Computed values

hydroxylated α-cristobalite SiO2(101) (single silanols, 4.9 OH/nm²), band of the bend of SH bonded to Hf (mixed with the torsion of OH bonded to Si; one mode per cell) at the reacting site after the step O-HfCl3* + H2S → O-HfCl2(SH)* + HCl (earlier: HfCl4 binds at O-H and loses Cl as HCl), cell area 1.6 nm² / r2SCAN+rVV10 (remark: the product may have lower forms) / weight of the assigned motion in the band: 75 %
clean Si(001)-2×1, band of the rock of SiH2 bonded to Si (mixed with the wag of SiH2 bonded to Si; one mode per cell) at the reacting site after the step Si2H6(g) → Si2H5* + H* (at the two atoms of one dimer (bare Si and bare Si)), 2.4 nm² cell / r2SCAN+rVV10 (remark: the product may have lower forms) / weight of the assigned motion in the band: 44 %
hydroxylated α-Al2O3(0001), with 15.3 bridging OH per nm², band of the torsion of OH bonded to Mo (mixed with the bend of OH bonded to two Al; one mode per cell) at the reacting site after the step O-MoF5* + H2O → O-MoF4(OH)* + HF (earlier: MoF6 binds at O-H and loses F as HF), 1.4 nm² cell / r2SCAN+rVV10 (remark: the product may have lower forms; less sure, as it couples to atoms that were held) / weight of the assigned motion in the band: 50 %